Computed values

PrRhNiSnSb (P4/nmm) by PET-OMat-S (machine-learned potential) → bulk elastic modulus 105 GPa
CaLaMn4As4 (P4/mmm) by DFT-r2SCAN → bulk elastic modulus 46 GPa
rhombohedral BiHf2As (R-3m) by DFT-PBEsol → bulk elastic modulus 108 GPa
orthorhombic Au3Ta (Pmmn) by DFT-PBEsol → bulk elastic modulus 207 GPa
orthorhombic W5V7 (Cmmm) by PET-OMat-S (machine-learned potential) → bulk elastic modulus 219 GPa
trigonal Pt2HfS3Se3 (P3m1) by r²SCAN+D3(BJ) → bulk elastic modulus 45 GPa
hexagonal TaU2 (P6/mmm) by PET-MAD-S 1.6 (machine-learned potential) → bulk elastic modulus 112 GPa
anatase (titania) by MACE-MPA-0 (machine-learned potential) → bulk elastic modulus 176 GPa [expt.: bulk modulus 179 GPa (anatase, K' refined as 4.5, high-pressure X-ray diffraction)]